First-principles data

crystal  space group  system  theory  remark  bulk modulus K [GPa]  observed
TiSiO₄  Pnc2  -  rigid-ion Morse (force field)  doubtful: it relaxed to a cell whose proportions differ from the given one's by over 8%  174  -
NbTi3Al4  P4/mmm  -  PET-OMAD-S (machine-learned potential)  -  113  -
ordered WS₁.₅Se₀.₅  P3m1  -  GFN1-xTB (tight binding)  -  62  -
Ta₃Hf₂N₅ (tantalum hafnium nitride)  Amm2  -  MACE-MPA-0 (machine-learned potential)  -  340  -
ScAl2  Fd-3m  on the lattice of YAl2  LDA  -  59  -
ordered Ge₀.₅Si₀.₅O₂  Cmmm  -  rigid-ion Morse (force field)  -  295  -
Cd2Hg2S3Se  P3m1  -  PBE  -  49  -
B₄N₃P  P6̄m2  -  PBE+D3(BJ)  -  106  -
Te  Pm3̄m  -  PBEsol  -  59  Te (P3121): bulk modulus = 23 GPa (298 K, isothermal)
ordered Ge₀.₁₂₅Si₀.₈₇₅C  R3m  -  SevenNet-0 (machine-learned potential)  -  203  -
HfGe₂SiO₈  Pmmm  -  PBE  -  209  -
YCr2B6  Immm  -  SevenNet-l3i5 (machine-learned potential)  -  225  -